Calculated properties

* Br6HfPu (#12): r²SCAN+rVV10 calculated energy band gap 0.16 eV
* CEuO3 (#62): HSE calculated energy band gap 2.58 eV
* CoY8 (#189): r²SCAN calculated energy band gap 0.00 eV
* IrPt3B2 (C2/m): r²SCAN calculated energy band gap 0.00 eV